{"compound": "Zr3S", "space_group": "Cmcm", "method": "DFT (r2SCAN)", "density of states within about 0.2 eV of the Fermi level [states/eV per atom]": 0.536}
{"compound": "Nb2VAu2", "space_group": "I4/mmm", "system": "(001) surface, 22.8 Å film", "method": "BLYP", "density of states within about 0.2 eV of the Fermi level [states/eV per atom]": 0.883}